Simulation summary

M-type lutetium orthotantalate, rhenium dopant on a lutetium site, 12.5% Re by GGA-PBEsol -> net spin magnetization integrated over the cell 2 μ_B